Within DFT (r2SCAN), WMo2Te2O15 (space group P1, No. 1) is found to have an enthalpy of formation of -1.6 eV atom⁻¹. Within r²SCAN+rVV10, Cs2PbGeBr6 (space group P2_1/m, No. 11) is found to have an enthalpy of formation of -1.3 eV atom⁻¹.